First-principles data

compound  space group  method  result
UBa2O3N  Immm  r2SCAN shifted to the HSE06 gap  index of refraction along a at a wavelength of 589 nm 2.27; index of refraction along b at a wavelength of 589 nm 2.05; refractive index n in the crystallographic c direction at λ = 589 nm 2.10
ScNa2Br5  Cmcm  r2SCAN+rVV10 shifted to the HSE06 gap  index of refraction along a at a wavelength of 589 nm 1.78; index of refraction along b at a wavelength of 589 nm 1.82; refractive index n in the crystallographic c direction at λ = 589 nm 1.84
RbHS2O7  P21/c  r2SCAN shifted to the HSE06 gap  index of refraction along b at a wavelength of 589 nm 1.52; 589 nm refractive index for polarization 34° off the c-axis 1.53; n(589 nm) at 50° from the a axis 1.56
AuGdTe2  P-421m  r2SCAN+rVV10 shifted to the HSE06 gap  ordinary refractive index at 589 nm 4.54; refractive index n in the crystallographic c direction at λ = 589 nm 4.18
MnTl2LiBr5  Cmc21  r2SCAN+U+rVV10 shifted to the HSE06 gap  index of refraction along a at a wavelength of 589 nm 2.16; index of refraction along b at a wavelength of 589 nm 2.16; refractive index n in the crystallographic c direction at λ = 589 nm 2.12
InTe  R3m  r2SCAN+rVV10 shifted to the HSE06 gap  ordinary refractive index at 589 nm 3.46; refractive index n in the crystallographic c direction at λ = 589 nm 3.54
ZnRhKH6  P312  r2SCAN shifted to the HSE06 gap  ordinary refractive index at 589 nm 2.09; refractive index n in the crystallographic c direction at λ = 589 nm 1.84
Cs2Ag2PbBr6  C2/m  r2SCAN+rVV10 shifted to the HSE06 gap  refractive index n in the crystallographic c direction at λ = 589 nm 2.02; index of refraction along b at a wavelength of 589 nm 2.03; refractive index along a* (λ = 589 nm) 2.10
NpPaO6  I4/mmm  r2SCAN shifted to the HSE06 gap with spin–orbit coupling  ordinary refractive index at 589 nm 2.17; refractive index n in the crystallographic c direction at λ = 589 nm 2.11
MnYbNaO3  Cmcm  r2SCAN+U shifted to the HSE06 gap  index of refraction along a at a wavelength of 589 nm 1.95; index of refraction along b at a wavelength of 589 nm 1.82; refractive index n in the crystallographic c direction at λ = 589 nm 1.94
AuIrS2  R-3m  r2SCAN shifted to the HSE06 gap  ordinary refractive index at 589 nm 3.39; refractive index n in the crystallographic c direction at λ = 589 nm 3.64
MoTlNaCl6  P-31c  r2SCAN+U+rVV10 shifted to the HSE06 gap  ordinary refractive index at 589 nm 1.99; refractive index n in the crystallographic c direction at λ = 589 nm 2.08
Tl3YCl6  C2  r2SCAN+rVV10 shifted to the HSE06 gap  index of refraction at 589 nm for light polarized perpendicular to the ab-plane 1.86; index of refraction along b at a wavelength of 589 nm 1.92; index of refraction along a at a wavelength of 589 nm 1.92
MnNa3OS3  Cmc21  r2SCAN shifted to the HSE06 gap  index of refraction along a at a wavelength of 589 nm 2.91; index of refraction along b at a wavelength of 589 nm 2.86; refractive index n in the crystallographic c direction at λ = 589 nm 2.21
ThRb2I5Cl  I4mm  r2SCAN+rVV10 shifted to the HSE06 gap  ordinary refractive index at 589 nm 2.02; refractive index n in the crystallographic c direction at λ = 589 nm 1.99
AuNa5Cl4  I4/mmm  r2SCAN+rVV10 shifted to the HSE06 gap  ordinary refractive index at 589 nm 2.01; refractive index n in the crystallographic c direction at λ = 589 nm 1.85